Calculations on LaIr2Ga5 (Immm, orthorhombic) with r²SCAN yield a nearest neighbours (Ir–Ga) of 2.37 Å and a nearest neighbours (La–Ga) of 3.37 Å.
With r²SCAN, we obtain for Hf5Ge3P (P63/mcm, hexagonal) a mean interband ε2 from 800 to 2500 nm of 28.
Calculations on Rb2Mg3SnAs4 (Cm, monoclinic) with r²SCAN+rVV10 yield a mean Bader charge (Rb) of 0.76 e, a mean Bader charge (Mg) of 1.59 e, a mean Bader charge (Sn) of 0.70 e and a mean Bader charge (As) of -1.74 e.
Calculations on Sc2GaN (R-3m, rhombohedral) with r²SCAN yield a states at the Fermi level of 0.46 per eV per atom.
With r²SCAN, we obtain for K6Ge2O7 (P21/c, monoclinic) a distance to the next valence band of 0.00 eV.
With r²SCAN+U, we obtain for MgFeF6 (P-1, triclinic) a net moment of 0.00 μB per atom.
With r²SCAN, we obtain for YZnAl (C2/m) a net moment of 0.10 μB per atom.
With r²SCAN, we obtain for La3Pt4Si2 (C2/m) an elastic constant (C44) of 28.3 GPa, an elastic constant (C55) of 42.6 GPa, an elastic constant (C66) of 27.2 GPa, an elastic constant (C15) of -9.7 GPa, an elastic constant (C25) of -22.6 GPa and an elastic constant (C35) of -14.5 GPa.